First-principles data

NiZnS4 (P21/c), (010) surface, 11.4 Å film by DFT-LDA => DOS within ~0.2 eV of EF 0.459 states/eV per atom
orthorhombic Ti-W-Al compound TiWAl₄ (Amm2), (010) facet, slab thickness = 9.6 Å by r²SCAN+SOC => DOS within ~0.2 eV of EF 0.595 states/eV per atom
niobium silicide (NbSi₂), (0001)-oriented film, about 13 Å thick, with molybdenum in place of the outermost niobium by DFT-LDA => DOS within ~0.2 eV of EF 0.537 states/eV per atom
hexagonal zirconium germanide (ZrGe) (P6₃/mmc) by DFT-LDA => DOS within ~0.2 eV of EF 0.344 states/eV per atom, average electron speed at the Fermi level 4.457 10⁵ m/s
cobalt nickel silicide (CoNiSi₂), (010)-oriented film, roughly 12 angstroms thick, using the ordered phase's crystallographic axes, outermost cobalt atoms replaced by platinum by r2SCAN meta-GGA => DOS within ~0.2 eV of EF 0.415 states/eV per atom
RuRhAl2 (P4/mmm), (110) surface, 8.4 Å film by DFT (PBE) => DOS within ~0.2 eV of EF 0.628 states/eV per atom
cubic Mg-Pb compound Mg₂Pb (Fm3̄m) by DFT (PBE) (remark: doubtful) => DOS within ~0.2 eV of EF 0.117 states/eV per atom
orthorhombic tantalum vanadium carbide (Ta₂VC₃) (Immm), (010) facet, slab thickness = 6.5 Å by DFT (PBEsol) => DOS within ~0.2 eV of EF 0.472 states/eV per atom